Compound	Space group	Functional	Result
monoclinic RbGa3Br8	C2/m	r2SCAN+rVV10	field gradient Vzz (Rb) -3.86 ×10²¹ V/m²; field gradient's asymmetry (Rb) 0.81; quadrupole coupling size (Rb) 12.5 MHz; highest NQR line (Rb) 6.89 MHz
monoclinic Rb2K3O3	Cm	HSE06	sizes of the largest moments within atomic spheres (O) 0.54 μB
Rb4HgBi2	R-3m	r2SCAN+rVV10	mean electron effective mass 0.23 electron masses
tetragonal Cu4Ag3	I4/mmm	r²SCAN	shear modulus 33.2 GPa; Young's modulus 91.7 GPa; Poisson ratio 0.38; density 9.82 g/cm³; hydrostatic bulk modulus 128 GPa; universal anisotropy index 3.9